First-principles data

When Pd3RuGe2Si2 (Pm) is calculated with DFT-PBE, the Ru-site bond length averaged over the 6 nearest neighbours is 2.493 Å. When Pt2PdRuGe2Si2 (Pm) is calculated with DFT-PBEsol, the Ru-site bond length averaged over the 6 nearest neighbours is 2.452 Å. We ran DFT-r2SCAN on RuNb3O8 (Immm) (remark: doubtful) and found that its Ru-site bond length averaged over the 6 nearest neighbours is 2.070 Å.